Y4Mg3Co2 (space group P2/m, #10) by r2SCAN meta-GGA → total magnetic moment per atom 0.00 μB per atom
CoV3O6 (space group P1) by r2SCAN+U → total magnetic moment per atom 0.20 μB per atom
RaBa2Cl6 (space group P-6, #174) by r2SCAN0 → total magnetic moment per atom 0.00 μB per atom
NaUWO6 (space group P21, #4) by r2SCAN+U → total magnetic moment per atom 0.00 μB per atom
cubic perovskite BaGeO3 by r2SCAN meta-GGA → total magnetic moment per atom 0.00 μB per atom
ErPtZn (space group Pnma, #62) by r2SCAN meta-GGA (remark: 4f moments left out) → total magnetic moment per atom 0.00 μB per atom
W3B2 (space group P4/mbm, #127) by GGA-PBE → total magnetic moment per atom 0.00 μB per atom
KPt2Te2 (space group I4/mmm, #139) by GGA-PBE → total magnetic moment per atom 0.00 μB per atom
GeTe (space group P213) by r2SCAN+D4 → total magnetic moment per atom 0.00 μB per atom
LiNiI3 (space group P6322, #182) by r2SCAN+rVV10 → total magnetic moment per atom 0.00 μB per atom
Mg2SiSe4 (space group Pnma) by HSEsol → total magnetic moment per atom 0.00 μB per atom
rock-salt YSb (space group Fm-3m, #225) by GGA-PBE → total magnetic moment per atom 0.00 μB per atom